Simulation summary

adsorbate-free Rh(111), band of the symmetric Rh-C stretch of CH3 bonded to two Rh (one mode per cell) at the reacting site after the step AlMe3 → AlMe2* + Me*, 1.0 nm² per periodic cell by rev-vdW-DF2 (remark: not checked against measurements; the product may have lower forms) -> out-of-plane IR intensity per cell 0.2 km/mol
Zr<sub>4</sub>Al<sub>3</sub> [P6/mmm], C at a vacancy of Al near Al on Zr's site, substituting one 2d Zr atom by RPBE (remark: not checked against measurements) -> formation energy relative to the most stable C site in the extreme Zr-rich limit, where a native defect has zero formation energy 3.15 eV, formation energy relative to the most stable C site in the extreme Al-rich limit, where a native defect has zero formation energy 1.96 eV, formation energy relative to the most stable C site, at the midpoint of the chemical potential range 2.55 eV
amorphous Ga-Zn oxide (Ga:Zn = 1:2), Zn atom (neighbours O at 1.96, 1.97, 2.02 and 2.06 Å; nearest metal Zn at 2.86 Å; 3.05 Å from the defect) at interstitial H (charge +1; as a hydroxyl; nearest metals Zn at 2.3 Å, Zn at 2.4 Å, Ga at 2.6 Å, Zn at 2.7 Å and Zn at 3.1 Å) by r2SCAN (remark: not checked against measurements; a learned potential made the glass; includes a lasting rearrangement of the glass; without the cell's charged background, about 0.2 eV higher per unit of positive charge; with the core hole its sign may differ) -> initial-state chemical shift of the Zn 1s binding energy from its mean in the defect-free film 0.17 eV, Zn 1s BE shift (initial state only, same atom, defective minus pristine) 0.20 eV
SiH<sub>2</sub>Cl<sub>2</sub> on H-terminated Ge(111), all top-layer Ge dangling bonds capped by H, non-dissociative adsorption, θ = 0.80 nm⁻² by r2SCAN+rVV10 -> deformation energy of the surface 0.00 eV, E<sub>def</sub>(adsorbate) 0.00 eV, adsorbate-slab interaction energy, excluding deformation energies -0.23 eV, dispersion component of the adsorption energy from the nonlocal correlation functional -0.18 eV, ΔZPE of adsorption 0.01 eV, maximum adsorbate vibrational wavenumber (harmonic approximation) 2277 cm-1
O vacancy with added N near the interface of HfO<sub>2</sub>/SiO<sub>2</sub> on Si(001), 0.1 Å from the upper (001) face of Si, interface 1, into amorphous SiO<sub>2</sub> by r2SCAN (remark: one site in one model; shallow levels aren't counted) -> energetically favored charge state with E<sub>F</sub> at the VBM of silicon 0.00 e, stable defect charge at the n-type limit of the Si gap (E<sub>F</sub> = E<sub>CBM</sub>) -1 e
β-Si<sub>3</sub>N<sub>4</sub>, Si-on-N antisite paired with B on the Si site (Si<sub>N</sub>–B<sub>Si</sub>), charge +1, spin 1/2, on the N site with 3 Si at a mean 1.73 Å, about C1 symmetry, nucleus: B with 3 N at 1.51 to 1.55 Å and 1 Si at 2.17 Å, part of the defect, 2.17 Å from the atom with the most spin by HSE06 -> ¹¹B quadrupolar coupling constant C<sub>Q</sub> 1.80 MHz, electric field gradient asymmetry parameter 0.26, local spin population from Voronoi analysis 0.145 electrons, s-orbital spin population in the atom's PAW sphere 0.002 electrons, spin-up minus spin-down p occupation in the atom's PAW sphere 0.058 electrons
non-crystalline In-Zn oxide of metal composition In:Zn = 1:1, O atom (bonded to 3 In; 3.22 Å from the defect) at an O vacancy holding one H (charge +1; as H on metal; the missing O was bonded to 3 In and 1 Zn; nearest metals Zn at 1.8 Å, In at 2.2 Å, In at 2.3 Å, In at 2.8 Å and In at 2.9 Å) by HSE06 on r2SCAN geometries (remark: such values missed their lab check; a learned potential made the glass) -> ¹⁷O quadrupole coupling C_Q (eQV_zz/h) 4.71 MHz
wurtzite BeO [P6<sub>3</sub>mc], H interstitial paired with B on the Be site (H<sub>i</sub>–B<sub>Be</sub>), charge -2, atom: Be with 3 O at 1.56 to 1.71 Å, 1 B at 1.85 Å and 1 Be at 2.09 Å, 1.9 Å from the defect by r2SCAN ΔSCF (remark: such values missed their lab check, which had only other elements; functionals differ on Be's initial-state shifts) -> initial-state contribution to the Be 1s core-level shift relative to the perfect crystal -2.83 eV, final-state relaxation contribution to the Be 1s BE shift from the perfect-lattice value -0.45 eV
TaN [Fm-3m], free-standing 0.64 nm thick (111) film, 5 atomic layers, both faces Ta-terminated, 300 K, current along [1-21] by r2SCAN (remark: not checked against measurements) -> G<sub>ball</sub>/W 5.75 G₀/nm, G<sub>ballistic</sub>/A 0.701 ×10¹⁵ S/m², Sharvin conductance per unit area relative to the bulk value 0.424, σ/σ<sub>bulk</sub> in the constant relaxation time approximation with τ = τ<sub>bulk</sub> 0.198
amorphous Ga-Zn oxide (Ga:Zn = 1:5), O atom (bonded to 1 Ga and 2 Zn; 2.85 Å from the defect) at an O vacancy holding two H (charge 0; as two H on metals; the missing O was bonded to 1 Ga and 3 Zn; nearest metals Ga at 1.6 Å, Zn at 2.1 Å, Zn at 2.2 Å, Zn at 3.0 Å and Zn at 3.5 Å) by r2SCAN (remark: such values missed their lab check; a learned potential made the glass; includes a lasting rearrangement of the glass) -> ¹⁷O quadrupole coupling C_Q (eQV_zz/h) 4.72 MHz, quadrupolar asymmetry parameter η<sub>Q</sub> 0.19
Y monomer on bare GaN(10-10) by HSE06+D3(BJ)//r2SCAN+rVV10 (remark: the same calculation in r2SCAN+rVV10 missed its lab check on metal adatoms; the adatom is metastable, as it's lower once it enters or rearranges the surface) -> E<sub>ad</sub>, free-atom reference (negative for exothermic adsorption) -4.910 eV
single Re atom adsorbed on Co(0001) by RPBE -> shortest interatomic distance to Co at the equilibrium adsorption site (lowest in energy) 2.23 Å, adatom height at the lowest-energy site, relative to the outermost atom of the clean surface 1.65 Å, q<sub>Bader</sub> at the most stable adsorption site -0.02 e, adatom spin moment magnitude (Hirshfeld) at the preferred adsorption site 0.16 μ_B
bare Ag(111) substrate, ordered monolayer of the thiol C7H8S (R-SH → RS* + ½ H2, R = benzyl) by optB88-vdW on rev-vdW-DF2 geometries (remark: not checked against measurements; without the metal adatoms that real thiolates bind; a small difference, which magnifies errors) -> differential reaction energy per molecule from 3.47 to 3.97 molecules/nm² (negative = favorable) -1.8 eV, differential reaction energy per molecule from 3.97 to 4.63 molecules/nm² (negative = favorable) -1.8 eV
SiH<sub>3</sub> adsorbate on RhSi(011) in the MnP structure type (axis setting b < a < c), Si-terminated and precovered with 8.8 Cl atoms per nm², slab cell with a surface area of 1.58 nm² by rev-vdW-DF2 (remark: this method missed its lab check on clean surfaces; an adsorbed state may be short-lived) -> adsorption energy penalty vs. the clean surface (positive = weaker binding) 0.25 eV
fluorine-terminated m-HfO<sub>2</sub>(001) with a bridging F density of 7.6 nm⁻², surface Hf atom (bonded to 4 O and 2 F, and to N of the adsorbate; 0.9 Å below the adsorbate-free surface's top heavy atom; one of 2 alike) beside intact adsorbed Hf(NMe2)4, surface coverage 0.95 nm⁻² by PBEsol ΔSCF on r2SCAN+rVV10 geometries (remark: its lab check passed, but had no case like this; one of several forms of this termination; the surface is metastable, as it has a lower form; less sure for a transition metal in a compound) -> Hf 4f7/2 core-level shift with respect to the substrate line -0.07 eV
Rh<sub>2</sub>Si [Pnma], isostructural with Co<sub>2</sub>Si, axes chosen so that b < a < c, pulled parallel to [001], only the axial stress nonzero by r2SCAN -> lateral strain ε<sub>lat</sub> parallel to [100] at 15% axial extension -5.0 %, lateral strain ε<sub>lat</sub> parallel to [100] at 17.5% axial extension -5.3 %, lateral strain ε<sub>lat</sub> parallel to [100] at 20% axial extension -5.7 %, lateral strain ε<sub>lat</sub> parallel to [100] at 22.5% axial extension -6.0 %
TMS-silylated amorphous SiO<sub>2</sub> with 2.1 O-SiMe3 and 2.1 OH per nm², C atom (in C4H8O; bonded to 3 H and C) of reacted butanal (turned into C5H11O (with CH3 from the slab, on Si)), surface coverage 0.69 nm⁻² by r2SCAN+rVV10 (remark: one small patch, and a learned potential made the glass; the surface is metastable, as it has a lower form; other products may be lower) -> d_C-H 1.09 Å, length of the C–C bond 1.52 Å, height above the topmost non-hydrogen atom of the adsorbate-free surface 0.3 Å
amorphous In-Zn oxide (In:Zn = 2:1), In atom (bonded to 5 O at 2.05 to 2.27 Å), defect-free, quenched sample 3 by r2SCAN with semicore states (remark: such values missed their lab check, which had only other elements; a learned potential made the glass) -> indium-115 quadrupolar coupling C_Q -228 MHz
bare (110) facet of InP, etch step (*Br)(*P)InBr2 → the surface without it + InBr3(g) (InBr3 leaving; once the site has reacted with 3 Br2), 1.47 nm² slab cell by HSE06-D3(BJ)//r2SCAN+rVV10 (remark: not checked against measurements; it's only for a move to another site) -> ΔE<sub>rxn</sub> before desorption of the products -0.49 eV
amorphous mixed oxide of indium, gallium and zinc in the atomic proportions 3:1:1, H on metal at an O vacancy holding one H (charge -1; with two electrons trapped on metals) by r2SCAN (remark: such values missed their lab check, which had only other elements; a learned potential made the glass; most sites may ionize in a larger cell; some sites aren't minima in HSE06; some sites include a lasting rearrangement of the glass; most sites are probably less stable than at charge +1) -> unsigned quadrupolar coupling C_Q of the ²H nucleus, average of 30 sites 0.060 MHz, ²H C_Q magnitude (min. of 30 sites) 0.021 MHz, max. absolute ²H QCC (C_Q, 30 sites) 0.100 MHz, spread (1 s.d.) in the absolute value of the nuclear quadrupole coupling constant C_Q of ²H among 30 sites 0.019 MHz, ²H quadrupole coupling constant magnitude C_Q averaged over the 5 sites where the ²H bonds to 2 In 0.046 MHz, mean ²H abs(C_Q), 3 sites bonded to 1 In and 1 Ga 0.070 MHz
a regular Ge-O bond near the interface of GeO2 on Ge(001), 1.4 Å into the amorphous GeO2 from interface 1, total charge 0, reaction: Ge-O + H2 → Ge-H + H-O by r2SCAN + transition-state theory with a kT/h prefactor (remark: one path at one site in one model; may include a change elsewhere in the stack; not checked against measurements) -> log10 of the forward rate constant (s⁻¹) from the ZPE-corrected barrier at 125 °C -6.5, log10 of the forward rate constant (s⁻¹) from the ZPE-corrected barrier at 400 °C 1.7, log10(k<sub>rev</sub>/s⁻¹) with zero-point energy correction at 125 °C -6.7, log10(k<sub>rev</sub>/s⁻¹) with zero-point energy correction at 400 °C 1.5
4H-SiC [P63mc], C on Si's site next to vanadium (V, which isn't a vacancy) on Si's site, 4H polytype, charge 0, C1 symmetry, local vibrational mode: the 2nd highest of 6, in a phonon gap by r2SCAN (remark: its lab check passed, but had no case like this) -> wave number within the harmonic approximation 701 cm-1, ω<sub>harm</sub> (96-site cell, 1 k-point) 688 cm-1, harmonic vibrational wavenumber after ¹²C → ¹³C isotopic substitution of the defect's C 698 cm-1, harmonic LVM frequency ω with ¹³C instead of ¹²C at one neighbour 1.68 Å from the defect C atom 694 cm-1
thermal atomic layer deposition of CoSi<sub>2</sub> on the Co/Si-terminated CoSi<sub>2</sub>(110) surface with cyclopentadienylcobalt dicarbonyl followed by SiCl<sub>4</sub> and then H<sub>2</sub>, doses: 10 Pa for 2 s then 100 Pa for 10 s then 100 Pa for 10 s, with 5 s purges by a mean-field microkinetic model on rev-vdW-DF2 (worse than guessing on published processes) (remark: this model missed its lab check; the precursor already loosens a ligand as it lands; the model has no sink for the precursor's carbon, so any that stays limits growth; no growth of CoSi2; that may be false, as this functional puts deposition too far uphill) -> net Co growth per cycle at 100 °C 0.0068 atoms/nm², net Si growth per cycle at 100 °C 0.00 atoms/nm²
rutile SnO<sub>2</sub>(110) fluorinated to a coverage of 9.3 F atoms/nm², reaction Sn* + 4 F* + 4 CF3COOH(g) → Sn vacancy + Sn(CF3COO)4(g) + 4 HF(g) at a top Sn atom (originally bonded to 5 O and 1 F), 1.29 nm² slab cell by r2SCAN+rVV10 (remark: this method missed its lab check on which materials etch; sensitive to the slab's thickness) -> energy of the overall reaction per atom removed 5.61 eV
otherwise clean InN(10-10), reaction H2O(g) + H* → OH* + H2(g) (exchange with a surface group; the molecule's H atom bonds to the surface group's H atom, and the rest of the molecule stays on the surface) at a surface In atom, 1.61 nm² cell by rev-vdW-DF2//r2SCAN+rVV10 (remark: not checked against measurements) -> forward reaction barrier from the adsorbed state 0.80 eV, transition-state energy relative to the separated reactants 0.05 eV, activation energy of the reverse reaction starting from the adsorbed products 0.45 eV
the aqueous cleavage of the Ga-As bond of GaCl2(H2O)-AsH2 (a cluster model of GaAs) by water, 3 further explicit waters, in pure water, hydrolysis by ωB97M-V/SMD//B3LYP-D4 (remark: this method missed its lab check; includes the metal's uptake of water; the metal may hold too few waters) -> electronic energy ΔE of the second TS (rupture of the Ga–As bond) measured from the separated reactants -14.2 kJ/mol
the gas-phase dissociative ionization e⁻ + LaCl2(NiPr2) → LaCl(NiPr2) + Cl⁺ + 2 e⁻ by ωB97M-V//ωB97X-D3(BJ) (remark: not checked against measurements) -> 0 K thermochemical threshold energy 18.45 eV
the aqueous cleavage of the Si-N bond of SiF2-NH in the ring SiF2NH(SiH2NH)3 (a cluster model of silicon nitride) by HF2⁻, 3 further explicit waters, etchant at 1 mol/L, associative path by r2SCAN-D4/SMD//B3LYP-D4 (remark: this method missed its lab check) -> Gibbs free energy of TS3 (Si-O bond formation) relative to the separated reactants at 25 °C 19.6 kJ/mol, Gibbs free energy of the fourth intermediate (adduct) relative to the separated reactants at 25 °C 1.3 kJ/mol, ΔG‡ of TS4 measured from the separated reactants at 25 °C (Si–N scission and H transfer) 11.7 kJ/mol, Gibbs free energy of the product complex relative to the separated reactants at 25 °C -69.7 kJ/mol
amorphous WO3, one H2 molecule, at one cell's bottleneck, centred 3.45 Å from the nearest atom of the undisturbed glass, closest contact H to O 3.09 Å by transition-state theory on r2SCAN+rVV10 (remark: not checked against measurements; a learned potential made the glass; its cells are open ones, with large voids; may be far too high, as there is hardly a barrier; the top is approximate, as no saddle converged; uncertain by an order of magnitude or more; a real film may be far more permeable) -> log10(P in mol/m/s/Pa) for the given cell, dilute-gas regime, 25 °C -11.4, log10(P in mol/m/s/Pa) for the given cell, dilute-gas regime, 200 °C -11.2, log10(P in mol/m/s/Pa) for the given cell, dilute-gas regime, 400 °C -11.1
bare Ir(111) substrate, ordered monolayer of the amine C6H7N (R-NH2 → RNH2*, R = phenyl), molecules packed at 3.93 per nm², 2 to a cell by r2SCAN+rVV10 on rev-vdW-DF2 geometries (remark: this kind of calculation missed its lab check; such changes were mostly too negative) -> overlayer-induced change in work function ΔW -2.69 eV
rhombohedral perovskite LaAlO<sub>3</sub>, Sb on the Al site (Sb<sub>Al</sub>), defect charge of +2 by r2SCAN -> ⟨q<sub>Bader</sub>⟩ over 6 O atoms at 1.9 Å from the defect centre -1.44 e, ⟨q<sub>Bader</sub>⟩ over 8 La atoms at 3.4 Å from the defect centre 2.15 e, ⟨q<sub>Bader</sub>⟩ over 3 Al atoms at 3.8 Å from the defect centre 2.52 e
reaction of the F⁻ ion with SiH(SiH<sub>3</sub>)<sub>2</sub>-H (a cluster model of Si) in water that breaks the Si-H bond, no added explicit water, 1 mol L⁻¹ etchant, associative reaction path by ωB97M-V/SMD//B3LYP-D4 (remark: this method missed its lab check; the change with temperature is unreliable; rough, as its top isn't a saddle; with so few waters the barrier may be far off) -> effective activation Gibbs energy at 80 °C (maximum rise above the lowest preceding minimum, reactants included) 88.7 kJ/mol, log10(k<sub>Eyring</sub>/s⁻¹) per bond at 80 °C with 1 mol/L etchant -0.2